Simulation summary

The reaction Ta-O-H* + SiCl4 → Ta-O-SiCl3* + HCl (next cycle's ligand exchange; following O-H* + TaCl5 → O-TaCl4* + HCl and then O-TaCl4* + H2O → O-TaCl3(OH)* + HCl and then O-TaCl3(OH)* + H2O → O-TaCl2(OH)2* + HCl and then O-TaCl2(OH)2* + H2O → O-TaCl(OH)3* + HCl and then O-TaCl(OH)3* + H2O → O-Ta(OH)4* + HCl; the grafted Ta is bonded to one O and one OH of the surface) on α-cristobalite SiO2(101) with 4.9 single silanols per nm² (1.63 nm² cell) was studied in r²SCAN+rVV10, where its position of the slab's highest filled level on the vacuum scale prior to the reaction step equals -7.53 eV, its lowest unoccupied orbital energy of the unreacted slab on the vacuum scale equals -1.79 eV, its energy of the slab's highest occupied state with respect to vacuum after reaction and desorption of any gaseous byproduct equals -8.04 eV and its energy of the slab's lowest unoccupied state relative to the vacuum level after reaction and removal of any gas-phase product equals -2.56 eV.
The etch step *AlF + *O + HCl(g) → *AlF-Cl + *O-H (HCl splitting its H-Cl bond) on fluorinated (1-102) surface of α-Al2O3, with terminal and bridging F at 8.2 and 8.2 nm⁻² respectively (at a site with one Al that starts bonded to O at 1.83, O at 1.85, O at 1.88, O at 1.94, O at 2.00 and F at 1.93 Å, 1.22 nm² cell) was studied in r²SCAN+rVV10 (remark: the surface is metastable, as it has a lower form), where its vacuum-referenced highest occupied eigenvalue of the slab prior to the step equals -11.29 eV and its slab conduction band minimum (CBM) including surface states, relative to vacuum, before reaction equals -5.05 eV.
The reaction O-Sn(OMe)3* + H2O → O-Sn(OH)(OMe)2* + MeOH (co-reactant's ligand exchange; following O-H* + Sn(OMe)4 → O-Sn(OMe)3* + MeOH; the grafted Sn is bonded to one O and one OH of the surface) on hydroxylated rutile SnO2(110), with 4.7 terminal OH and 4.7 bridging OH per nm² (1.29 nm² surface cell) was studied in r²SCAN+rVV10 (remark: sensitive to the slab's thickness; the starting surface has a lower form), where its energy of the slab's highest occupied state with respect to vacuum after reaction and desorption of any gaseous byproduct equals -6.39 eV, its energy of the slab's lowest unoccupied state relative to the vacuum level after reaction and removal of any gas-phase product equals -5.30 eV and its net change over the step in the simulation cell's out-of-plane dipole (positive outwards, initial surface to final surface, any gas-phase product removed) equals -0.05 e Å.
The etch step (*Si)Si(OH)3 + H2O2(g) → *Si(OH) + Si(OH)4(g) (H2O2 breaking the last Si-Si back bond; once the site has reacted with 2 H2O) on Si(110) with a monolayer of H (one on each outermost Si atom) (1.25 nm² supercell) was studied in r²SCAN+rVV10 (remark: its k-points omit Γ, so the gap may be too wide), where its vacuum-referenced highest occupied eigenvalue of the slab prior to the step equals -5.21 eV and its slab conduction band minimum (CBM) including surface states, relative to vacuum, before reaction equals -3.14 eV.